Relaxed structures from a DFT study of these cases:
- an N dangling bond (backed by two Si) with added F near the interface of Si3N4 on the polar faces of Al0.25Ga0.75N
- an N dangling bond (backed by two Si) near the interface of Si3N4 on the polar faces of Al0.25Ga0.75N

They can include metastable forms and reference structures, such as a clean host or a free molecule. Learned potentials proposed many of the starting structures, and made any amorphous part.

A periodic cell (Al20FGa55H20N146Si50), relaxed in r2SCAN:
292
Lattice="11.4786 0 0 -0.4415 11.4701 0 -0.3003 -0.2072 23.7841" pbc="T T T"
H 7.277 10.308 0.021
N 10.196 1.204 0.472
N 0.044 6.634 0.543
N 9.173 4.412 0.684
N 6.989 1.984 0.781
N 3.829 2.719 0.835
N 0.748 3.525 0.837
N 6.087 5.031 0.773
N 2.126 8.901 0.835
N 10.562 9.683 0.816
N 4.301 11.084 0.776
N 1.635 0.42 0.94
N 3.101 5.809 0.944
N 8.302 7.372 0.921
N 5.243 8.046 0.907
N 7.467 10.426 1.005
Ga 8.741 2.5 1.239
Al 0.403 1.681 1.35
Ga 10.139 7.86 1.328
Al 9.249 10.971 1.307
Ga 6.535 0.281 1.418
Ga 3.357 0.897 1.434
Ga 5.686 3.191 1.396
Ga 10.951 4.875 1.399
Ga 7.833 5.573 1.447
Al 4.762 6.273 1.449
Ga 1.792 7.053 1.372
Al 0.839 10.19 1.405
Ga 2.577 4.101 1.454
Ga 6.986 8.635 1.541
Ga 3.901 9.334 1.49
N 8.79 2.515 3.249
N 9.228 10.938 3.226
N 0.358 1.755 3.267
N 10.964 4.846 3.31
N 10.103 7.842 3.288
N 0.861 10.076 3.317
N 6.527 0.207 3.366
N 3.49 0.955 3.38
N 5.661 3.321 3.355
N 2.576 4.058 3.402
N 7.824 5.547 3.369
N 4.824 6.33 3.37
N 1.736 7.113 3.369
N 6.947 8.613 3.449
N 3.897 9.321 3.416
Ga 1.684 0.444 3.914
Ga 10.097 1.242 3.936
Ga 6.997 2.013 3.926
Ga 9.202 4.286 3.948
Al 3.042 5.829 3.922
Ga 10.548 9.649 3.923
Ga 3.902 2.754 3.984
Ga 0.805 3.518 3.961
Al 6.086 5.057 3.971
Ga -0.033 6.61 3.988
Ga 8.332 7.343 3.973
Al 5.215 8.079 4.011
Al 2.137 8.857 3.992
Ga 7.455 10.435 3.962
Ga 4.344 11.144 4.029
N 2.999 5.842 5.847
N 1.695 0.456 5.887
N 10.098 1.224 5.889
N 6.988 1.955 5.899
N 3.895 2.748 5.926
N 0.776 3.542 5.916
N 9.253 4.298 5.899
N 6.106 5.042 5.856
N -0.03 6.557 5.939
N 8.336 7.359 5.909
N 5.191 8.128 5.89
N 2.165 8.85 5.894
N 10.538 9.648 5.875
N 7.422 10.453 5.914
N 4.369 11.127 5.981
Al 6.548 0.21 6.526
Ga 0.388 1.735 6.549
Ga 8.762 2.496 6.507
Ga 5.669 3.257 6.528
Ga 2.571 4.049 6.519
Al 10.985 4.8 6.517
Ga 7.873 5.556 6.491
Ga 4.774 6.318 6.515
Al 1.722 7.094 6.489
Ga 10.115 7.872 6.528
Ga 6.977 8.642 6.5
Al 3.893 9.364 6.521
Ga 0.832 10.142 6.546
Ga 9.211 10.91 6.534
Ga 3.454 0.961 6.559
N 6.538 0.209 8.429
N 10.996 4.787 8.413
N 7.826 5.55 8.427
N 1.728 7.092 8.379
N 6.945 8.622 8.444
N 3.923 9.325 8.411
N 3.425 0.997 8.523
N 0.424 1.694 8.518
N 8.761 2.496 8.451
N 5.631 3.28 8.486
N 2.614 4.003 8.481
N 4.827 6.312 8.474
N 10.108 7.906 8.47
N 0.848 10.186 8.52
N 9.213 10.903 8.483
Ga 9.202 4.31 9.015
Al 6.106 5.029 9.045
Ga -0.036 6.6 9.023
Ga 8.316 7.357 9.008
Al 5.223 8.087 9.028
Ga 10.096 1.221 9.09
Ga 6.978 1.992 9.081
Al 3.9 2.753 9.101
Ga 0.845 3.509 9.124
Ga 3.021 5.81 9.089
Ga 2.155 8.853 9.112
Ga 7.43 10.403 9.082
Ga 4.311 11.129 9.064
Al 1.722 0.447 9.165
Ga 10.561 9.687 9.189
N 9.197 4.311 10.94
N 6.127 4.997 10.939
N -0.015 6.637 10.947
N 8.344 7.377 10.917
N 5.212 8.082 10.914
N 10.082 1.272 11.027
N 3.905 2.761 11.002
N 2.964 5.836 11.038
N 7.432 10.404 11.044
N 4.265 11.043 11.005
N 1.692 0.446 11.09
N 7.038 1.974 11.05
N 0.821 3.486 11.124
N 2.181 8.799 11.081
N 10.56 9.746 11.21
Al 8.8 2.553 11.523
Ga 10.976 4.859 11.506
Ga 6.467 0.162 11.588
Al 0.354 1.696 11.648
Ga 5.673 3.225 11.628
Ga 7.857 5.62 11.565
Ga 4.782 6.269 11.556
Ga 10.097 7.894 11.602
Ga 6.984 8.59 11.565
Al 3.93 9.262 11.607
Ga 3.478 0.963 11.71
Al 1.67 7.065 11.68
Ga 2.603 4.051 11.783
Ga 9.132 11.018 11.763
Ga 0.946 10.111 11.868
H 0.24 1.504 13.226
H 3.72 1.122 13.287
N 9.006 2.896 13.309
N 6.097 0.015 13.42
N 10.799 5.187 13.449
N 6.98 8.261 13.448
N 8.08 5.75 13.492
N 5.002 6.106 13.453
N 9.986 7.801 13.492
N 1.387 7.143 13.555
N 4.059 8.687 13.556
N 5.565 3.148 13.727
N 2.932 4.279 13.662
N 9.024 -0.003 13.8
Si 9.158 4.525 13.827
N 1.582 9.822 13.813
H -0.011 4.518 13.862
H 6.531 3.411 13.955
Si 8.393 7.402 14.02
Si 5.489 7.613 14.046
H 4.259 9.621 13.952
Si -0.222 6.836 14.122
Si 4.536 4.66 14.213
H 0.435 2.64 14.308
Si 2.385 8.334 14.318
Si 5.606 1.348 14.445
H 9.318 10.972 14.355
Si 6.963 11.196 14.483
Si 8.839 1.751 14.567
N 0.536 3.381 15.017
N 7.262 1.4 15.137
Si 2.16 3.902 15.13
Si 0.908 10.591 15.111
N 1.537 0.796 15.371
N 9.068 4.058 15.479
N 10.684 10.628 15.534
N 3.361 2.746 15.713
N 8.464 7.88 15.717
N 4.661 0.473 15.77
N 10.111 1.798 15.764
N 5.692 7.659 15.757
N 6.586 10.189 15.786
N 4.682 4.851 15.944
N -0.421 6.775 15.87
Si 10.607 3.417 16.04
N 2.808 8.037 16.007
Si -0.083 0.785 16.131
Si 3.027 1.181 16.144
F 8.351 4.976 16.281
N 1.918 5.247 16.265
Si 7.035 8.602 16.299
Si 4.373 7.928 16.749
Si 4.53 3.36 16.842
Si 9.782 7.578 16.77
N 1.294 10.02 16.756
Si 5.268 10.871 16.778
H 6.418 2.082 16.926
Si 0.464 5.76 17.012
Si 3.419 5.405 17.06
Si -0.358 10.191 17.159
N 10.981 4.248 17.444
N 4.246 9.578 17.382
Si 2.515 9.162 17.46
N 5.692 2.383 17.582
N 2.596 1.357 17.792
H 6.787 6.105 17.758
N 10.302 8.921 17.806
N -0.138 0.316 17.861
N 6.85 0.134 18.033
N 9.4 6.495 18.017
N 4.043 6.709 17.958
N 7.081 8.782 18.014
N 3.486 4.014 18.059
H 2.045 0.617 18.2
H 8.722 2.145 18.532
N 0.604 6.751 18.451
Si 7.93 6.016 18.676
Si 7.37 10.373 18.74
Si 2.666 2.739 18.794
Si 10.026 3.911 18.916
Si 5.913 1.291 19.011
N 9.638 2.22 18.97
N 8.339 4.445 19.218
N 2.11 8.854 19.195
Si 10.36 0.698 19.27
Si 10.57 6.544 19.264
N 8.976 10.687 19.363
Si 10.11 9.312 19.506
Si 6.504 8.137 19.581
Si 4.272 6.288 19.681
N 4.976 -0.049 19.811
N 1.286 3.035 19.814
Si 1.611 7.272 19.797
N 10.925 4.986 19.934
N 3.8 2.317 19.989
N 5.42 4.917 20.029
N 2.565 5.864 20.136
N 7.5 6.884 20.135
N 4.892 7.936 20.127
N 6.39 2.49 20.236
N 9.911 7.804 20.221
N 6.639 9.768 20.18
Si 7.097 4.061 20.308
N 2.141 0.33 20.366
Si 1.718 10.074 20.436
Si 1.118 4.66 20.469
N -0.023 9.906 20.453
Si 4.885 3.384 20.617
Si 3.772 0.754 20.654
Si 4.781 9.748 20.66
Si 1.122 1.606 20.905
N 10.982 0.949 20.994
H -0.381 10.719 20.97
Si 8.692 7.399 21.347
N 0.713 7.374 21.422
H 0.171 8.239 21.381
N 3.136 9.887 21.532
Si 7.256 10.112 21.779
N 8.36 0.303 22.012
N 7.341 4.331 22.046
N 0.772 4.835 22.185
N 9.545 6.041 22.227
N 8.199 8.771 22.203
H 7.556 0.851 22.342
N 4.069 0.952 22.334
N 4.501 3.658 22.275
N 5.526 10.162 22.265
Si 9.802 1.268 22.37
N 1.663 2.305 22.392
N 10.103 3.047 22.38
H 5.465 6.151 22.404
Si -0.162 6.249 22.506
Si 8.953 4.416 22.693
Si 5.758 4.76 22.804
Si 4.045 10.837 22.811
Si 3.417 2.421 22.899
Si 0.366 3.357 22.897
H 1.902 8.672 23.597
H 10.205 9.452 23.575
H 7.941 7.323 23.695
H 4.973 7.895 23.67

A periodic cell (Al20FGa55H20N146Si50), relaxed in HSE06:
292
Lattice="11.4786 0 0 -0.4415 11.4701 0 -0.3003 -0.2072 23.7841" pbc="T T T"
H 7.293 10.319 0.02
N 10.2 1.203 0.475
N 0.042 6.633 0.536
N 9.177 4.41 0.68
N 6.994 1.982 0.803
N 3.834 2.716 0.832
N 0.753 3.524 0.838
N 6.091 5.028 0.765
N 2.124 8.901 0.845
N 10.564 9.683 0.827
N 4.307 11.077 0.769
N 8.307 7.374 0.919
N 5.245 8.043 0.914
N 1.637 0.417 0.959
N 3.101 5.808 0.966
N 7.472 10.422 1.007
Ga 8.746 2.5 1.242
Ga 10.142 7.859 1.332
Al 9.253 10.971 1.318
Ga 6.539 0.275 1.421
Ga 3.365 0.894 1.433
Al 0.407 1.68 1.356
Ga 5.689 3.193 1.397
Ga 10.954 4.874 1.394
Ga 7.836 5.574 1.44
Ga 1.789 7.053 1.374
Al 0.839 10.19 1.422
Ga 2.58 4.095 1.457
Al 4.766 6.269 1.454
Ga 6.989 8.632 1.543
Ga 3.902 9.331 1.493
N 9.228 10.938 3.235
N 0.358 1.757 3.273
N 8.793 2.517 3.253
N 10.965 4.848 3.308
N 10.103 7.842 3.293
N 0.861 10.076 3.33
N 6.527 0.205 3.37
N 3.494 0.955 3.381
N 5.662 3.322 3.356
N 2.575 4.055 3.404
N 7.827 5.548 3.365
N 4.828 6.33 3.374
N 1.733 7.114 3.371
N 3.897 9.322 3.419
N 6.949 8.614 3.451
Ga 1.687 0.448 3.913
Ga 10.098 1.243 3.94
Ga 6.999 2.013 3.924
Ga 9.203 4.287 3.949
Al 3.042 5.83 3.916
Ga 10.547 9.648 3.93
Ga 3.903 2.755 3.985
Ga 0.803 3.522 3.963
Al 6.089 5.056 3.973
Ga -0.033 6.608 3.991
Ga 8.331 7.342 3.976
Al 5.216 8.08 4.012
Al 2.139 8.854 3.996
Ga 7.454 10.435 3.967
Ga 4.345 11.144 4.032
N 2.998 5.843 5.845
N 1.693 0.461 5.889
N 10.096 1.227 5.894
N 6.988 1.957 5.898
N 3.893 2.75 5.927
N 0.774 3.544 5.92
N 9.252 4.3 5.9
N 6.107 5.043 5.858
N -0.032 6.558 5.942
N 8.335 7.36 5.913
N 5.192 8.13 5.891
N 2.163 8.852 5.898
N 10.535 9.651 5.881
N 7.423 10.455 5.919
N 4.367 11.129 5.983
Al 6.547 0.212 6.527
Ga 8.761 2.498 6.51
Ga 5.667 3.257 6.526
Ga 2.569 4.052 6.517
Al 10.982 4.801 6.522
Ga 7.873 5.557 6.495
Ga 4.772 6.321 6.51
Al 1.722 7.094 6.488
Ga 10.113 7.874 6.53
Ga 6.975 8.644 6.501
Al 3.894 9.364 6.52
Ga 0.831 10.146 6.545
Ga 9.21 10.916 6.542
Ga 3.451 0.964 6.56
Ga 0.384 1.737 6.554
N 6.535 0.213 8.431
N 10.99 4.789 8.42
N 7.826 5.551 8.433
N 1.725 7.095 8.379
N 6.943 8.626 8.445
N 3.921 9.327 8.411
N 3.42 0.999 8.523
N 0.414 1.699 8.527
N 8.755 2.5 8.453
N 5.628 3.281 8.484
N 2.61 4.008 8.479
N 4.824 6.315 8.47
N 10.105 7.91 8.472
N 0.844 10.19 8.519
N 9.21 10.913 8.495
Ga 9.197 4.307 9.026
Al 6.1 5.03 9.041
Ga -0.04 6.604 9.021
Ga 8.312 7.361 9.009
Al 5.221 8.089 9.026
Ga 10.085 1.235 9.107
Ga 6.976 1.996 9.083
Al 3.895 2.756 9.097
Ga 0.844 3.514 9.125
Ga 3.02 5.815 9.087
Ga 2.153 8.857 9.107
Ga 7.424 10.407 9.082
Ga 4.308 11.132 9.059
Al 1.715 0.452 9.165
Ga 10.558 9.691 9.19
N 6.116 4.995 10.933
N -0.02 6.641 10.947
N 8.341 7.384 10.916
N 5.21 8.084 10.915
N 3.898 2.762 10.997
N 9.193 4.308 10.956
N 2.962 5.843 11.034
N 7.428 10.409 11.046
N 4.26 11.045 11
N 1.68 0.451 11.089
N 10.062 1.297 11.054
N 7.028 1.975 11.052
N 0.821 3.497 11.124
N 2.174 8.807 11.076
N 10.554 9.751 11.211
Ga 10.973 4.865 11.508
Ga 6.459 0.163 11.588
Al 0.35 1.709 11.642
Al 8.768 2.572 11.572
Ga 5.663 3.224 11.624
Ga 7.845 5.624 11.553
Ga 4.78 6.271 11.556
Ga 10.093 7.895 11.606
Ga 6.981 8.593 11.566
Al 3.924 9.263 11.599
Ga 3.471 0.964 11.7
Al 1.668 7.073 11.674
Ga 2.609 4.058 11.779
Ga 9.129 11.024 11.75
Ga 0.939 10.116 11.868
H 0.224 1.524 13.223
H 3.702 1.117 13.283
N 6.091 0.012 13.421
N 8.887 2.944 13.387
N 10.809 5.193 13.454
N 8.063 5.76 13.457
N 5.018 6.105 13.451
N 1.39 7.16 13.545
N 9.983 7.795 13.498
N 6.977 8.274 13.453
N 4.05 8.69 13.553
N 5.579 3.131 13.727
N 2.969 4.282 13.652
N 9.022 0 13.807
Si 9.164 4.575 13.848
N 1.559 9.838 13.818
H 6.553 3.375 13.932
H 0.001 4.525 13.861
H 4.259 9.623 13.942
Si 8.386 7.393 14.011
Si 5.483 7.617 14.043
Si -0.211 6.846 14.125
Si 4.569 4.652 14.212
H 0.479 2.654 14.294
Si 2.375 8.354 14.317
H 9.32 10.976 14.359
Si 5.61 1.343 14.455
Si 6.951 11.178 14.484
Si 8.837 1.711 14.562
N 0.59 3.403 14.988
N 7.262 1.367 15.147
Si 2.206 3.92 15.123
Si 0.885 10.619 15.112
N 1.516 0.82 15.387
N 9.374 4.53 15.538
N 10.658 10.675 15.529
N 3.381 2.744 15.706
N 8.457 7.84 15.714
N 4.658 0.474 15.769
N 10.091 1.888 15.771
N 5.679 7.658 15.753
N 6.586 10.173 15.789
N 4.707 4.835 15.945
N -0.353 6.811 15.873
Si 10.691 3.486 16.018
N 2.802 8.057 16.007
Si -0.113 0.826 16.147
Si 3.022 1.187 16.145
F 8.208 3.979 16.172
N 1.959 5.262 16.254
Si 7.033 8.582 16.292
Si 9.8 7.548 16.745
Si 4.367 7.939 16.749
N 1.267 10.027 16.745
Si 4.542 3.346 16.843
Si 5.27 10.869 16.778
H 6.419 2.054 16.931
Si 0.506 5.767 17.015
Si 3.451 5.398 17.058
Si -0.386 10.2 17.145
Si 2.499 9.172 17.442
N 4.234 9.586 17.377
N -0.369 4.201 17.482
N 5.692 2.358 17.581
H 6.821 6.053 17.7
N 2.587 1.365 17.789
N 10.284 8.911 17.779
N -0.158 0.319 17.858
N 6.843 0.123 18.033
N 9.425 6.425 17.963
N 4.057 6.709 17.953
N 7.077 8.771 18.006
N 3.504 4.01 18.06
H 2.017 0.635 18.187
N 0.615 6.756 18.449
H 8.751 2.158 18.534
Si 7.948 5.984 18.643
Si 7.366 10.362 18.731
Si 2.681 2.737 18.8
Si 10.073 3.899 18.91
Si 5.906 1.285 19.014
N 9.658 2.217 18.985
N 8.371 4.433 19.222
Si 10.579 6.522 19.24
N 2.116 8.853 19.182
Si 10.361 0.689 19.282
N 8.976 10.675 19.355
Si 10.108 9.298 19.48
Si 6.508 8.123 19.569
Si 4.28 6.283 19.674
N 4.985 -0.063 19.814
N 1.316 3.037 19.836
Si 1.614 7.273 19.792
N 10.947 4.985 19.938
N 3.83 2.294 19.973
N 5.429 4.91 20.032
N 2.572 5.867 20.133
N 7.508 6.862 20.096
N 4.9 7.927 20.123
N 6.405 2.489 20.229
N 9.907 7.784 20.183
N 6.643 9.753 20.171
Si 7.113 4.06 20.301
N 2.143 0.326 20.36
N -0.021 9.897 20.423
Si 1.722 10.07 20.419
Si 1.137 4.665 20.474
Si 4.903 3.37 20.614
Si 3.777 0.735 20.655
Si 4.789 9.742 20.651
Si 1.133 1.604 20.909
H -0.382 10.704 20.945
N 10.993 0.938 21.002
Si 8.694 7.376 21.319
N 0.704 7.368 21.405
H 0.153 8.224 21.35
N 3.143 9.893 21.517
Si 7.265 10.09 21.768
N 8.379 0.275 22.021
N 7.348 4.326 22.041
N 0.78 4.831 22.189
N 9.549 6.03 22.215
N 8.197 8.739 22.181
H 7.572 0.825 22.332
N 4.07 0.943 22.333
N 4.51 3.644 22.269
N 5.534 10.15 22.255
Si 9.815 1.256 22.378
N 1.669 2.297 22.4
N 10.111 3.036 22.386
H 5.463 6.141 22.397
Si -0.164 6.24 22.494
Si 8.96 4.407 22.69
Si 5.764 4.751 22.794
Si 4.054 10.829 22.802
Si 3.424 2.413 22.895
Si 0.371 3.351 22.898
H 1.892 8.682 23.609
H 10.215 9.457 23.589
H 7.954 7.332 23.694
H 4.975 7.887 23.679

A periodic cell (Al20FGa55H20N146Si50, charge -1, net moment 1 μB), relaxed in HSE06:
292
Lattice="11.4786 0 0 -0.4415 11.4701 0 -0.3003 -0.2072 23.7841" pbc="T T T"
H 7.3 10.316 0.015
N 10.205 1.208 0.476
N 0.046 6.636 0.536
N 9.181 4.413 0.675
N 7 1.983 0.798
N 3.842 2.721 0.828
N 0.759 3.527 0.839
N 6.099 5.029 0.758
N 2.128 8.902 0.839
N 10.567 9.685 0.823
N 4.312 11.079 0.765
N 8.312 7.375 0.916
N 5.25 8.043 0.909
N 1.641 0.42 0.954
N 3.106 5.808 0.963
N 7.476 10.423 1.002
Ga 8.752 2.503 1.24
Ga 10.146 7.86 1.331
Al 9.256 10.974 1.314
Ga 6.544 0.276 1.417
Ga 3.37 0.898 1.427
Al 0.411 1.684 1.355
Ga 5.696 3.195 1.392
Ga 10.958 4.876 1.393
Ga 7.841 5.575 1.438
Al 4.772 6.268 1.448
Ga 1.793 7.053 1.372
Al 0.843 10.192 1.418
Ga 2.586 4.096 1.457
Ga 6.994 8.633 1.538
Ga 3.906 9.332 1.486
N 8.797 2.515 3.248
N 9.231 10.937 3.23
N 0.361 1.757 3.269
N 10.967 4.845 3.307
N 10.106 7.839 3.29
N 0.864 10.075 3.324
N 6.53 0.204 3.364
N 3.497 0.955 3.375
N 5.666 3.321 3.351
N 2.578 4.052 3.403
N 7.83 5.544 3.361
N 4.832 6.325 3.368
N 1.736 7.111 3.367
N 6.952 8.611 3.446
N 3.9 9.319 3.411
Ga 1.689 0.447 3.913
Ga 10.101 1.242 3.94
Ga 7.003 2.012 3.924
Al 3.046 5.827 3.916
Ga 10.549 9.647 3.928
Ga 3.909 2.753 3.986
Ga 0.805 3.519 3.968
Ga 9.206 4.284 3.952
Al 6.094 5.053 3.974
Ga -0.03 6.604 3.992
Ga 8.334 7.337 3.974
Al 5.218 8.076 4.006
Al 2.141 8.852 3.992
Ga 7.457 10.434 3.966
Ga 4.347 11.142 4.028
N 3.001 5.837 5.841
N 1.691 0.458 5.885
N 10.096 1.223 5.887
N 6.992 1.954 5.893
N 3.898 2.745 5.925
N 0.773 3.537 5.922
N 9.253 4.291 5.899
N 6.112 5.035 5.858
N -0.03 6.549 5.939
N 8.336 7.348 5.905
N 5.191 8.121 5.88
N 2.164 8.847 5.889
N 10.535 9.647 5.875
N 7.424 10.449 5.914
N 4.367 11.124 5.975
Al 6.547 0.211 6.525
Ga 8.764 2.49 6.523
Ga 5.672 3.25 6.536
Ga 2.57 4.045 6.52
Al 10.98 4.793 6.532
Ga 7.878 5.546 6.507
Ga 4.776 6.312 6.513
Al 1.725 7.088 6.486
Ga 10.113 7.868 6.527
Ga 6.976 8.633 6.493
Al 3.895 9.357 6.516
Ga 0.832 10.141 6.544
Ga 9.213 10.915 6.546
Ga 3.45 0.959 6.559
Ga 0.378 1.729 6.567
N 6.53 0.216 8.419
N 10.983 4.777 8.427
N 7.832 5.533 8.442
N 1.729 7.088 8.372
N 6.941 8.605 8.424
N 3.923 9.317 8.4
N 3.414 0.993 8.515
N 0.401 1.687 8.534
N 8.756 2.487 8.459
N 5.633 3.27 8.49
N 2.61 3.999 8.475
N 4.827 6.302 8.467
N 10.104 7.901 8.459
N 0.847 10.182 8.508
N 9.211 10.911 8.487
Ga -0.039 6.598 9.016
Ga 8.313 7.35 9.012
Al 5.222 8.078 9.025
Ga 6.987 1.987 9.112
Al 3.896 2.747 9.099
Ga 0.843 3.501 9.129
Ga 9.194 4.28 9.068
Al 6.106 5.019 9.056
Ga 3.021 5.806 9.089
Ga 2.154 8.852 9.107
Ga 7.418 10.393 9.058
Ga 4.308 11.125 9.051
Al 1.708 0.444 9.167
Ga 10.068 1.223 9.162
Ga 10.556 9.684 9.187
N 6.122 4.982 10.944
N -0.01 6.636 10.932
N 8.342 7.371 10.913
N 5.202 8.068 10.908
N 3.895 2.749 10.993
N 9.194 4.271 11
N 2.963 5.831 11.032
N 7.401 10.382 10.977
N 4.25 11.037 10.98
N 1.674 0.442 11.087
N 10.041 1.273 11.108
N 7.036 1.964 11.079
N 0.824 3.481 11.115
N 2.178 8.804 11.071
N 10.563 9.728 11.172
Ga 10.983 4.857 11.497
Ga 6.466 0.135 11.572
Ga 5.661 3.205 11.635
Ga 7.854 5.613 11.582
Ga 4.783 6.259 11.562
Ga 10.099 7.89 11.597
Ga 6.977 8.592 11.562
Al 3.928 9.258 11.598
Ga 3.469 0.949 11.689
Al 0.336 1.694 11.655
Al 8.762 2.545 11.721
Al 1.675 7.071 11.671
Ga 2.606 4.045 11.777
Ga 9.096 10.944 11.8
Ga 0.924 10.106 11.861
H 0.264 1.559 13.236
H 3.722 1.094 13.275
N 6.091 -0.063 13.388
N 10.863 5.23 13.408
N 6.952 8.257 13.439
N 8.776 3.045 13.536
N 8.094 5.822 13.465
N 5.016 6.083 13.455
N 1.411 7.188 13.539
N 10.008 7.825 13.493
N 2.973 4.272 13.645
N 4.047 8.689 13.551
N 8.541 10.97 13.623
N 5.56 3.09 13.717
N 1.536 9.867 13.828
H 6.54 3.337 13.892
H 0.026 4.555 13.853
Si 9.211 4.673 13.9
H 4.297 9.621 13.922
Si 8.398 7.447 14.002
Si 5.481 7.598 14.042
Si -0.189 6.872 14.109
Si 4.576 4.623 14.208
H 0.475 2.664 14.298
Si 2.377 8.39 14.316
H 9.291 10.725 14.276
Si 5.583 1.242 14.416
Si 7.041 11.113 14.387
N 0.604 3.413 14.989
N 7.222 1.223 15.123
Si 8.494 2.295 15.069
Si 2.21 3.924 15.117
Si 0.848 10.66 15.114
N 1.461 0.86 15.397
N 9.555 4.727 15.553
N 10.627 10.71 15.555
N 4.613 0.445 15.744
N 3.366 2.743 15.709
N 8.47 7.873 15.709
N 5.677 7.646 15.755
N 6.58 10.165 15.757
N 10.027 2.004 15.884
N 4.718 4.817 15.943
N -0.331 6.839 15.87
F 7.801 3.413 16.038
Si 10.728 3.579 16.037
N 2.797 8.09 16.009
Si -0.199 0.873 16.141
Si 2.986 1.19 16.143
N 1.98 5.288 16.239
Si 7.03 8.596 16.276
Si 9.809 7.576 16.738
Si 4.366 7.953 16.746
N 1.266 10.07 16.75
Si 5.283 10.867 16.734
Si 4.528 3.332 16.837
H 6.36 2.01 16.929
Si 3.469 5.398 17.049
Si 0.54 5.802 17.021
Si -0.387 10.244 17.156
Si 2.505 9.207 17.43
N 4.246 9.596 17.381
N -0.297 4.242 17.519
N 5.64 2.312 17.582
H 6.843 6.063 17.68
N 2.575 1.37 17.797
N 10.3 8.936 17.785
N -0.175 0.356 17.868
N 4.064 6.712 17.946
N 6.85 0.122 18.022
N 9.445 6.461 17.968
N 7.084 8.774 17.999
N 3.503 4.015 18.061
H 1.965 0.661 18.172
N 0.634 6.791 18.456
H 8.759 2.207 18.586
Si 7.968 6.003 18.626
Si 7.372 10.365 18.719
Si 2.674 2.746 18.799
Si 10.107 3.928 18.913
Si 5.912 1.271 19.003
N 9.67 2.251 19.029
N 8.387 4.45 19.205
Si 10.596 6.553 19.239
N 2.132 8.877 19.183
Si 10.358 0.709 19.293
N 8.975 10.69 19.367
Si 10.116 9.318 19.481
Si 6.514 8.131 19.558
Si 4.287 6.292 19.664
N 4.989 -0.056 19.82
N 1.312 3.051 19.845
Si 1.632 7.297 19.795
N 3.816 2.312 19.987
N 5.439 4.919 20.025
N 10.958 5.022 19.954
N 2.583 5.884 20.14
N 7.518 6.872 20.088
N 4.908 7.933 20.12
N 6.409 2.498 20.206
N 9.918 7.805 20.193
N 6.646 9.761 20.165
Si 7.124 4.069 20.28
N 2.149 0.338 20.371
N -0.012 9.912 20.426
Si 1.73 10.084 20.418
Si 1.146 4.684 20.477
Si 4.911 3.379 20.601
Si 4.794 9.747 20.646
Si 3.782 0.751 20.654
Si 1.139 1.616 20.914
N 11.001 0.943 21.015
H -0.371 10.718 20.95
Si 8.698 7.387 21.313
N 0.717 7.385 21.415
H 0.164 8.24 21.358
N 3.149 9.896 21.52
Si 7.27 10.097 21.76
N 8.384 0.283 22.026
N 7.36 4.328 22.028
N 0.791 4.843 22.195
N 9.553 6.042 22.217
N 8.196 8.745 22.183
N 4.08 0.95 22.334
N 4.525 3.649 22.263
N 5.541 10.156 22.253
H 7.58 0.828 22.351
Si 9.823 1.264 22.378
N 1.679 2.308 22.405
N 10.122 3.045 22.388
H 5.48 6.146 22.392
Si -0.159 6.251 22.49
Si 8.969 4.415 22.683
Si 5.778 4.754 22.784
Si 4.06 10.833 22.797
Si 3.434 2.422 22.89
Si 0.38 3.362 22.898
H 1.893 8.68 23.603
H 10.216 9.458 23.585
H 7.96 7.334 23.69
H 4.981 7.886 23.673
